First-principles data

HfO2/SiO2 (IL)/Si(110), O atom (bonded to 2 Si at 1.61 to 1.63 Å with an angle of 135°; 2.6 Å into the amorphous SiO2 from the SiO2/HfO2 interface nearest the channel's lower face) in a stack by HSE06 ΔSCF (remark: atoms' shifts narrowly missed their lab check; one small model of the interface) => ΔEB(O 1s) relative to the average inside the amorphous SiO2 on the upper channel face 0.12 eV
Ir (space group Fm-3m), free-standing 1.16 nm thick (100) film, 6 atomic layers, 300 K, current along [001] by DFT-r2SCAN (remark: not checked against measurements) => width-normalized ballistic conductance 25.8 G₀/nm, G_ballistic/A 1.73 ×10¹⁵ S/m², specific ballistic conductance (G/A) divided by its bulk value 0.857, relative conductivity σ/σ_bulk (constant-τ approximation, same τ for both) 0.688